[rev-vdW-DF2] atomic Cl adsorbed on Si-terminated tetragonal WSi2(112) precovered with 9.6 CO per nm², 1.24 nm² cell (remark: the surface itself rearranges; the layer rearranges into a lower form than its reference; the layer has a lower arrangement that the search missed; the search may have missed a lower arrangement of the layer; may include a further rebuilding of the surface; the layer is metastable): minimum bond length from adsorbed-species chlorine to surface silicon = 2.10 angstrom